Computed values

crystal; space group; theory; remark; B/G; speed of sound (longitudinal) [km s⁻¹]; shear-wave speed cs [km s⁻¹]; vm [km s⁻¹]; TD [K]; amorphous limit of the lattice thermal conductivity [W m⁻¹ K⁻¹]
triclinic C14H12N2O8; P-1; r2SCAN+rVV10; -; 2.27; 5.03; 2.65; 2.96; 428; 1.4
orthorhombic LaInO3; Imma; DFT-r2SCAN; -; 2.75; 5.64; 2.79; 3.13; 386; 1.1
tetragonal BaCrS2; P4/nmm; DFT-r2SCAN; -; 2.09; 4.60; 2.49; 2.78; 285; 0.63
Cr(NH3)2HP2O7·3H2O; P-1; r2SCAN+U+rVV10; -; 1.82; 4.51; 2.54; 2.83; 409; 1.3
rhombohedral Zr2V3Al; R-3m; DFT-r2SCAN; metallic, and in good metals electrons carry most of the heat; 2.14; 5.42; 2.91; 3.25; 372; 0.93
monoclinic Ba2InGaN; P2_1/m; r2SCAN+rVV10; metallic, and in good metals electrons carry most of the heat; 2.19; 3.33; 1.77; 1.98; 191; 0.40
monoclinic Ag6Si2O7; P2/c; DFT-r2SCAN; -; 4.72; 4.00; 1.63; 1.84; 231; 0.71
monoclinic Y5SbTe5; C2/m; r2SCAN+rVV10; metallic, and in good metals electrons carry most of the heat; 1.61; 4.11; 2.40; 2.66; 251; 0.50
Cr3O8; Pnnm; r2SCAN+U; -; 1.14; 4.90; 3.11; 3.42; 424; 1.1
monoclinic ordered Sc0.25Ga0.75N; Cm; DFT-r2SCAN; -; 2.23; 7.32; 3.88; 4.33; 562; 1.6
tetragonal W2CrB2; P4/mbm; DFT-r2SCAN; metallic, and in good metals electrons carry most of the heat; 1.53; 6.66; 3.94; 4.36; 593; 1.7
MgW4O12; P1; r2SCAN+U; -; 1.41; 5.25; 3.17; 3.50; 453; 1.2